Simulation summary

With PBEsol, we obtain for the (100) surface of V2Mo13 (P-1) (10.2 Å film) a specific surface energy of 3.49 J/m².
Calculations on the (110) surface of InAgY4 (P4/mmm, #123) (film thickness 7.5 Å) with HSE06 (remark: doubtful: it includes the strain energy of another functional's geometry) yield a specific surface energy of 0.90 J/m².
With PBEsol, we obtain for In4Ga2AsSb5 (Pmm2, #25) a ΔE_f of -0.10 eV/atom.
Calculations on Sc10SbAs7Se2 (Pm, #6) with r²SCAN yield an avg. distance from Sb to its 6 NNs of 2.826 Å and an avg. distance from As to its 6 NNs of 2.740 Å.
With MACE-MPA-0 (machine-learned potential), we obtain for CuPdV3 (I4mm, #107) a bulk modulus of 172 GPa.
Calculations on the (110) surface of Pt2Au (I4/mmm) (9.9 Å film) with BEEF-vdW (remark: doubtful: it includes the strain energy of another functional's geometry) yield a specific surface energy of 1.46 J/m².
With r2SCAN+D3(BJ), we obtain for the (100) surface of VAlO3 (P21/m) (14.7 Å film) (remark: not the ground state) a specific surface energy of 1.85 J/m².
With HSE06, we obtain for the (010) surface of La2CoAg (P21/m) (8.9 Å film) a work function Φ of 2.63 eV.
Calculations on the (010) surface of Zn8Pt2Mn (Immm, #71) (film thickness 3.5 Å) with r²SCAN (remark: not the ground state) yield a D(E) averaged from about 0.2 eV below to about 0.2 eV above E_F of 0.504 states/eV per atom and a largest atomic spin magnetic moment of 4.412 Bohr magnetons.
With LDA, we obtain for a neutral O vacancy (2-fold site) in NaBi2TaO6 (R3) (40-atom cell, from the pure elements) (remark: doubtful: it includes the strain energy of another functional's geometry) a ΔE_f of 5.40 eV.
Calculations on the (11-20) surface of IrLiRb2H6 (P-3m1, #164) (film thickness 5.9 Å) with TASK yield an E_vac − E_VBM of 3.65 eV.
With r²SCAN, we obtain for a neutral vacancy on the zirconium sublattice (V_Zr) in Co6Zr2B (Fm-3m, #225) (36-site supercell, all Δμ = 0 relative to the elemental phases) a ΔE_f of 4.63 eV.
Calculations on Sn4CuCo (R-3m, #166) with SevenNet-l3i5 (machine-learned potential) yield a wavenumber of the lowest-lying optical phonon at the Brillouin zone centre (negative if imaginary) of 49.61 cm-1.
With PBEsol, we obtain for the (11-20) surface of ordered Mg0.5Hg0.25Zn0.25S (P3m1, #156) (film thickness 4.0 Å) a specific surface energy of 0.30 J/m².
Calculations on HfU3N4 (Pm-3m) with r²SCAN (remark: doubtful) yield a bulk modulus of 220 GPa.
With r²SCAN, we obtain for GaIr6Mo (P4/mmm, #123) a D(E) averaged from about 0.4 eV below to about 0.4 eV above E_F of 0.586 states/eV per atom, a G_H of 175.2 GPa, an E_Hill of 446.1 GPa, a C11 of 596.8 GPa, a C12 of 143.0 GPa and a C13 of 235.4 GPa.
Calculations on an indium-on-germanium substitution (In_Ge) in Co6VGe (P4/mmm, #123) (1-in-4 replacement) with r2SCAN+rVV10 (remark: doubtful) yield a D(E) averaged from about 0.4 eV below to about 0.4 eV above E_F of 0.819 states/eV per atom, a spin polarisation near the Fermi level of -52.79 %, a cell spin magnetic moment of 32.51 Bohr magnetons and a largest atomic spin magnetic moment of 1.749 Bohr magnetons.
With optB86b-vdW, we obtain for LuFrSe2 (R-3m, #166) a hole effective mass (harmonic mean over directions) of 0.393 m0.
With MS-PBEl, we obtain for the (110) surface of SnTe3 (P4/nmm, #129) (film thickness 9.3 Å) a D(E) averaged from about 0.2 eV below to about 0.2 eV above E_F of 0.332 states/eV per atom.
With HSE06, we obtain for a film with its surfaces parallel to the (001) planes of Cu2Pt (around 11 angstroms thick, outermost copper swapped out for iron) a calculated VBM–CBM gap of 0.00 eV.
With HSE06, we obtain for a magnesium-on-copper substitution (Mg_Cu) (site 1 of 2) in SnNiCu2O4 (P2/m, #10) (1-in-8 replacement) (remark: doubtful: the moment doesn't fit the electron count, so bands are partly filled on this k-mesh) a calculated largest E_g near the Fermi energy of 1.550 eV, a calculated HOMO-LUMO gap of 0.000 eV, a cell spin magnetic moment of 8 Bohr magnetons and a largest atomic spin magnetic moment of 1.739 Bohr magnetons.
With LDA, we obtain for the (010) surface of Ag2CaGeF8 (Cmmm, #65) (film thickness 11.4 Å) an E_vac − E_VBM of 6.50 eV.
Calculations on an arsenic-on-iron substitution (As_Fe) in iron disilicide (FeSi2) (P4/mmm, #123) (1-in-8 replacement) with PBEsol+DMFT yield a maximum long-time d-shell magnetic moment in the paramagnetic phase of 0.500 Bohr magnetons and a max. d-shell μ_inst of 1.654 Bohr magnetons.
Calculations on rock-salt HgTe (Fm-3m) with PBEsol yield a D(E) averaged from about 0.4 eV below to about 0.4 eV above E_F of 0.526 states/eV per atom.